Formula & System & Functional & Remark & Energy change on moving the solute from a substitutional site in bulk Mo to the free-surface site where cleavage leaves it [eV] \\
\hline
Ag solute at the Σ9(114)[1$\bar{1}$0] STGB in bcc Mo & solute coverage of one atom per 0.84 nm² & r2SCAN & not checked against measurements & -2.28 \\